Computed values

When an O atom (bonded to 1 In, 1 Ga and 1 Zn; 3.18 Å from the defect) at an O vacancy (charge 0; the missing O was bonded to 2 Ga and 1 Zn; nearest metals Ga at 1.6 Å, Zn at 1.6 Å, Ga at 1.7 Å, Zn at 3.1 Å and In at 3.3 Å) in InGaZnO₄ in the amorphous state is calculated with r2SCAN (remark: such values missed their lab check; a learned potential made the glass), the quadrupole coupling C_Q of ¹⁷O is 5.60 MHz and the field-gradient asymmetry η is 0.80.